Calculations on Cu₇GaAl₆O₁₄ in P6₃/m, No. 176 with r2SCAN meta-GGA yield a net magnetic moment μ of 0.00 μ_B/atom. Calculations on HgRhSiO4(OH) in Pnma with DFT (PBEsol) yield a formation enthalpy of -1.38 eV atom⁻¹. With r2SCAN meta-GGA, we obtain for Bi2WO6 in P212121 a net magnetic moment μ of 0.00 μ_B/atom. Calculations on Sr₃ThAl₈ in Pmma, No. 51 with r2SCAN meta-GGA yield a crystal density of 4.02 g/cm³, an energy above the convex hull of competing phases of 34 meV/atom, a cohesive energy E_c of 3.65 eV atom⁻¹ and a N(E_F) of 0.30 per eV per atom. Calculations on beta-V₂O₅(0 0 1) with r²SCAN+rVV10 yield an ionization potential (IP) of 9.09 eV. With r2SCAN meta-GGA, we obtain for Mn₉Pt₂B₈ in I4̄m2, No. 119 a theoretical band gap E_g of 0.00 eV. Calculations on NbIrZn₂ in F4̄3m, No. 216 with r2SCAN meta-GGA yield a crystal density of 11.65 g/cm³ and a cohesive energy E_c of 4.49 eV atom⁻¹. Calculations on a neutral Hg vacancy in Zr15Ag2Hg2Sb in R-3m (Hg-rich) with r²SCAN+rVV10 yield an energy of formation of 3.83 eV. With r²SCAN+rVV10, we obtain for Cs3YF6 in Ia-3 a crystal density of 3.98 g/cm³, an energy above the convex hull of competing phases of 63 meV/atom and a cohesive energy E_c of 4.76 eV atom⁻¹. With r2SCAN meta-GGA, we obtain for YAu3Zn2 in P-3m1 a bulk elastic modulus of 107 GPa. With DFT (PBEsol), we obtain for TiVMoN₃ in R3, No. 146 a modulus of elasticity in shear of 260 GPa and a Young's modulus E of 625 GPa. Calculations on VS2 in R3 with r²SCAN+rVV10 yield a volume per atom of 18.3 A^3/atom.